Calculated properties

ScGa2AlO6 [Cm, #8] | PBE | formation energy: -2.5 eV/atom
CoTi2 [Fm-3m, #225] | MACE-MPA-0 (machine-learned potential) | formation energy: -0.1 eV/atom
VN [P4/nmm, #129] | WC (remark: doubtful: it includes the strain energy of another functional's geometry) | formation energy: -1.1 eV/atom; vs measured: VN (face centred cubic, Fm-3m): formation enthalpy -218 kJ/mol
InB3N4 [Imm2, #44] | LDA | formation energy: -0.5 eV/atom
Sc2CuSiN4 [P-6m2, #187] | PET-OMat-S (machine-learned potential) | formation energy: -0.8 eV/atom
Ti10Ge5Si [Amm2] | PBE (remark: doubtful: it includes the strain energy of another functional's geometry) | formation energy: -0.7 eV/atom
IrPd2NiSi4 [Pm, #6] | PBE | formation energy: -0.5 eV/atom
In3PSb2 [I-4m2, #119] | PBE | formation energy: -0.1 eV/atom
InGa4 [P4/nbm, #125] | r²SCAN+rVV10 (remark: doubtful: it includes the strain energy of another functional's geometry) | formation energy: 0.1 eV/atom
In5GaP3As3 [Cm, #8] | PET-MAD-S 1.6 (machine-learned potential) | formation energy: -0.4 eV/atom
CoMn [P-6m2, #187] | SevenNet-l3i5 (machine-learned potential) | formation energy: -0.1 eV/atom
HfMoS4 [C2/m] | rev-vdW-DF2 | formation energy: -1.2 eV/atom